Calculated properties

Q: What does r2SCAN+rVV10//rev-vdW-DF2 give for the reaction Mo((CH3)3CN)2(N(CH3)2)* → Mo((CH3)3CN)(N(CH3)2)* + (CH3)3CN* on Si-terminated hexagonal MoSi2(10-11) (remark: this method puts whole depositions too far uphill)?
A: The energy of reaction with all species adsorbed separately is -0.51 eV.

Q: What does optB88-vdW//r2SCAN+rVV10 give for the reaction Hf(NO3)4 → HfN4O12* (with its ring open) at a full inhibitor layer of bis(dimethylamino)dimethylsilane (bound by SiMe2(NMe2)2 → SiC4H12N* + C2H6N*; 1.3 per nm²) on bare W(110) surface (1.48 nm² cell) (remark: not checked against measurements; a product has no bond to the surface, and might desorb; other bonds change too)?
A: The reaction energy to the adsorbed products, relative to the separated reactants is -9.98 eV.

Q: What does rev-vdW-DF2//r2SCAN+rVV10 give for the etch step (*Si)3SiBr + Br2(g) → (*Si)2SiBr2 + *SiBr (Br2 breaking the Si-Si back bond) on Si(111), with one Br on each top Si atom (1.15 nm² cell) (remark: not checked against measurements; an adsorbed atom ends beneath the surface)?
A: The ΔE_rxn (separated reactants → product, most favourable site found) is 2.92 eV.

Q: What does rev-vdW-DF2 give for the reaction Al(N(CH3)2)2* → Al(N(CH3)2)* + N(CH3)2* on Al-terminated RuAl(100) (remark: this method puts whole depositions too far uphill)?
A: The energy of reaction with all species adsorbed separately is 0.53 eV.